Calculated properties

At the r2SCAN-L level, Ti3Se4 (C2/m) (+2.4% shear strain between [010] and [001]) shows an electronic density of states near the Fermi level (within about 0.2 eV) of 0.712 states/eV per atom and a spin polarisation in the vicinity of the Fermi level of 23.48 %.

At the r2SCAN level, LaZrPd₆ (P4/mmm) (+0.75% uniaxial strain along [100]) shows an electronic density of states near the Fermi level (within about 0.2 eV) of 0.180 states/eV per atom, a strain energy per atom of 0.487 meV per atom and a uniaxial stress (tension positive) of 1.194 GPa.

According to TPSS, MoPd4 (I4/m) has an electronic density of states near the Fermi level (within about 0.2 eV) of 0.830 states/eV per atom.

At the SCAN level, Sn₄GeSiC₂ (Pm) shows an electronic density of states near the Fermi level (within about 0.2 eV) of 0.194 states/eV per atom.

According to AM05, Ti₂Bi (I4/mmm) (at 8 GPa) has an electronic density of states near the Fermi level (within about 0.2 eV) of 1.192 states/eV per atom.

At the LDA level, WRhCoCu (F4̄3m) shows an electronic density of states near the Fermi level (within about 0.2 eV) of 0.940 states/eV per atom, an average Fermi velocity of 2.193 10⁵ m/s and a largest on-site spin moment of 0.000 Bohr magnetons.

According to PBEsol, SrCuSe₂ (Cmcm) (-1.2% biaxial strain in the (001) plane) has an electronic density of states near the Fermi level (within about 0.2 eV) of 0.137 states/eV per atom, a strain energy per atom of 2.367 meV per atom and an average in-plane stress (tensile positive) of -1.210 GPa.

According to OFR2, TiFe₄In (F4̄3m) (+2.4% biaxial strain in the (111) plane, other dimensions held) (remark: doubtful) has an electronic density of states near the Fermi level (within about 0.2 eV) of 0.623 states/eV per atom, a spin polarisation in the vicinity of the Fermi level of 11.15 % and a largest on-site spin moment of 2.006 Bohr magnetons.

According to BLYP, Nb₃Ni₄ (I4/mmm) (on the lattice of Nb3Pt4) has an electronic density of states near the Fermi level (within about 0.2 eV) of 0.821 states/eV per atom.

According to LDA (VWN), MgScIr₄ (F4̄3m) has an electronic density of states near the Fermi level (within about 0.2 eV) of 0.904 states/eV per atom.

At the OFR2 level, AgTl₅ (P4/mmm) shows an electronic density of states near the Fermi level (within about 0.2 eV) of 0.499 states/eV per atom.

At the HISS level, AgCuIn₂ (P6̄m2) shows an electronic density of states near the Fermi level (within about 0.2 eV) of 0.252 states/eV per atom.

According to WC, Nb₂TaC₂ (C2/c) has an electronic density of states near the Fermi level (within about 0.2 eV) of 0.382 states/eV per atom.

At the r2SCAN level, GeSnO2I2 (P4mm) shows an electronic density of states near the Fermi level (within about 0.2 eV) of 0.339 states/eV per atom.

According to r2SCAN+D3(BJ), 2H-tantalum diselenide (P6₃/mmc) (-3% uniaxial strain along [11-20], other dimensions held) has an electronic density of states near the Fermi level (within about 0.2 eV) of 0.762 states/eV per atom, a strain energy per atom of 11.05 meV per atom and a uniaxial stress (tension positive) of -5.546 GPa.

At the HSE06 level, FePd7 (Fm-3m) (+0.75% biaxial strain in the (110) plane) shows an electronic density of states near the Fermi level (within about 0.2 eV) of 0.466 states/eV per atom, a spin polarisation in the vicinity of the Fermi level of -63.00 % and a largest on-site spin moment of 3.828 Bohr magnetons.

At the r2SCAN level, ZrCrAl₆ (P4/mmm) shows an electronic density of states near the Fermi level (within about 0.2 eV) of 0.322 states/eV per atom, a spin polarisation in the vicinity of the Fermi level of -25.10 % and a largest on-site spin moment of 2.912 Bohr magnetons.

According to HSE06, 1T-NbS2 (P-3m1) has an electronic density of states near the Fermi level (within about 0.2 eV) of 0.416 states/eV per atom and an average Fermi velocity of 6.242 10⁵ m/s.

At the PBEsol level, Au₂InBi₂ (P2₁/m) (remark: doubtful) shows an electronic density of states near the Fermi level (within about 0.2 eV) of 0.360 states/eV per atom.

At the r2SCAN level, Li₂Al (Cmcm) shows an electronic density of states near the Fermi level (within about 0.2 eV) of 0.327 states/eV per atom.

At the PBEsol level, Rb₂CoF₆ (Fm3̄m) (-3.6% uniaxial strain along [001], other dimensions held) shows an electronic density of states near the Fermi level (within about 0.2 eV) of 0.889 states/eV per atom, a spin polarisation in the vicinity of the Fermi level of -100 % and a largest on-site spin moment of 0.774 Bohr magnetons.

According to LDA (VWN), PuZn2 (Fd-3m) has an electronic density of states near the Fermi level (within about 0.2 eV) of 1.868 states/eV per atom, a spin polarisation in the vicinity of the Fermi level of 73.05 % and a largest on-site spin moment of 4.903 Bohr magnetons.

At the vdW-DF2 level, Ta₂Ru₅Co (P4/mmm) (+3% biaxial strain in the (100) plane) shows an electronic density of states near the Fermi level (within about 0.2 eV) of 1.181 states/eV per atom.

At the SCAN+rVV10 level, RuNb₃CrN₅ (Imm2) shows an electronic density of states near the Fermi level (within about 0.2 eV) of 0.375 states/eV per atom, a spin polarisation in the vicinity of the Fermi level of 13.45 % and a largest on-site spin moment of 2.790 Bohr magnetons.

At the MS0 level, CaYAg₂Ga₄ (Amm2) shows an electronic density of states near the Fermi level (within about 0.2 eV) of 0.302 states/eV per atom.

According to BLYP, Ir₇In (Fm3̄m) (remark: doubtful) has an electronic density of states near the Fermi level (within about 0.2 eV) of 0.877 states/eV per atom.

According to SOGGA11, niobium gallium carbide (R3m) has an electronic density of states near the Fermi level (within about 0.2 eV) of 0.406 states/eV per atom and an average Fermi velocity of 4.600 10⁵ m/s.

At the HSE06 level, titanium monoselenide (P6₃/mmc) (on the lattice of TiPo) shows an electronic density of states near the Fermi level (within about 0.2 eV) of 0.632 states/eV per atom and an average Fermi velocity of 2.373 10⁵ m/s.

At the PBEsol level, V₂Pt₃ (Immm) (at 3 GPa) shows an electronic density of states near the Fermi level (within about 0.2 eV) of 0.805 states/eV per atom.

At the revTPSS level, Pd3Sn (P63/mmc) (on the lattice of Ag3Sn) shows an electronic density of states near the Fermi level (within about 0.2 eV) of 0.402 states/eV per atom.

At the vdW-DF-C09 level, Cu₃AsSe₄ (P4̄3m) shows an electronic density of states near the Fermi level (within about 0.2 eV) of 0.493 states/eV per atom.

At the r2SCAN level, Rh₄NiCu (P3m1) (-2.4% uniaxial strain along [0001]) shows an electronic density of states near the Fermi level (within about 0.2 eV) of 1.114 states/eV per atom, a spin polarisation in the vicinity of the Fermi level of -11.70 % and a largest on-site spin moment of 1.022 Bohr magnetons.